First-principles data

| crystal | space group | method | surface energy [J/m2] |
|---|---|---|---|
| Bi4In2S9(0001) surface | #165 | r²SCAN+rVV10 | 0.37 |